Computed values

Compound  Symmetry  System  Functional  Result
MoRuIrO6  P3m1  +1% biaxial strain in the (0001) plane  GGA-PBEsol  magnetic moment per atom 0.21 μ_B/atom
orthorhombic Cd3SeTe2  Cmc2_1  -  PBEsol+D3(BJ)  volume 31.1 Å³/atom
hexagonal CoNi6Sb  P-6m2  -  r²SCAN  frequency of the lowest Γ-point optical mode (negative values denote imaginary frequencies) -46.64 1/cm
trigonal Cr2O6Pb  P-31m  -  GGA-PBEsol  elastic stiffness constant C13 49.31 GPa; elastic stiffness constant C33 87.40 GPa; elastic stiffness constant C44 44.17 GPa; largest on-site spin moment 1.080 μB; isotropic Poisson ratio (VRH) 0.287; polycrystalline longitudinal elastic wave velocity v_l 4.997 km/s
rhombohedral Al5P3Sb2  R3m  -  PET-MAD-S 1.6 (machine-learned potential)  volume 23.9 Å³/atom
orthorhombic AuSbSr2  Amm2  -  vdW-DF3-opt2  polycrystalline shear modulus in the Voigt-Reuss-Hill approximation 18.19 GPa; isotropic Young's modulus in the Voigt–Reuss–Hill (VRH) scheme 47.42 GPa; total energy with respect to the Fm-3m structure 59.49 meV/atom; isotropic Poisson ratio (VRH) 0.303; polycrystalline longitudinal elastic wave velocity v_l 3.135 km/s; transverse elastic wave velocity in the polycrystal 1.665 km/s
trigonal HfSe6TiZr  P3m1  constrained to the HfZrTiS6 lattice  HSE06+D3(BJ)  DOS near E_F (about ±0.2 eV) 0.093 states/eV per atom
trigonal AlN4NbW2  P3m1  -  LDA  calculated E_g 0.00 eV